First-principles data

Q: What does ωB97M-V//ωB97X-D3(BJ) give for the gas-phase ion-pair dissociation e⁻ + PdO(OH) → Pd(OH)⁺ + O⁻ + e⁻ (remark: not checked against measurements; unsure, as CCSD(T) disagrees)?
A: The thermochemical threshold Eth(0 K) is 9.98 eV.

Q: What does PBE0-D3(BJ)//ωB97X-D3(BJ) give for the process WI(g) + e⁻ → W(g) + I⁺(g) + 2e⁻ (remark: not checked against measurements; includes a large, rough spin-orbit shift; a ground state's spin is unsure)?
A: The thermochemical threshold Eth(0 K) is 13.27 eV.